Simulation summary

| compound | symmetry | method | formation energy [eV per atom] |
|---|---|---|---|
| As1 Mo1 P3 W1 | Cm | r2SCAN meta-GGA | -0.40 |
| C1 Cr2 Hf1 N2 | P3m1 | DFT (PBE) | -0.60 |